Simulation summary

| Formula | Symmetry | System | Functional | Remark | Surface energy [J/m²] |
|---|---|---|---|---|---|
| Ba4CaF10 (100) | I4/m | 9.5 Å film | HISS+SOC | doubtful: it includes the strain energy of another functional's geometry | 0.93 |
| Al3NbRh2 (110) | P4/mmm | 6.2 Å film | PBEsol | - | 2.14 |
| BaRuY3 (10-10) | P63/mmc | 6.7 Å film | r²SCAN | - | 0.58 |
| Ta5W3 (110) | P4/mmm | 11.4 Å film | PBEsol | - | 2.97 |
| Rh2Y2Zn (010) | Immm | 5.8 Å film | r2SCAN+D3(BJ) | - | 1.74 |
| AgPtSc (100) | P4/nmm | 8.7 Å film | LDA | doubtful: it includes the strain energy of another functional's geometry | 1.79 |
| Pt4PdCu4 | I4/mmm | (100) surface, 8.0 Å film | HSE06 | doubtful: it includes the strain energy of another functional's geometry | 2.08 |
| AsBa2GePt6 (11-20) | R-3m | 10.0 Å film | MACE-MPA-0 (machine-learned potential) | - | 0.86 |
| Ta4Co5 | I4/mmm | (100) surface, 16.0 Å film | PBEsol | - | 3.35 |
| Te3Ti2 (010) | C2/m | 5.6 Å film | TM | doubtful: it includes the strain energy of another functional's geometry | 0.85 |
| CuGd (110) | Pm-3m | 9.7 Å film | HSEsol | doubtful: it includes the strain energy of another functional's geometry | 1.06 |
| Cs2AgAuCl6 | I4/mmm | (100) surface, 14.4 Å film | vdW-DF3-opt2 | doubtful: it includes the strain energy of another functional's geometry | 0.22 |
| FeRuSnZr (110) | F-43m | 11.1 Å film | vdW-DF-cx | doubtful: it includes the strain energy of another functional's geometry | 2.32 |
| rutile-type palladium difluoride (001) | - | 6.9 Å film | PBEsol | - | 0.62 |
| Ba2PdGe | R3m | (11-20) surface, 6.7 Å film | r²SCAN | - | 0.57 |
| CFFrO3Pb (11-20) | P-6m2 | 5.4 Å film | HSE06 | - | 0.13 |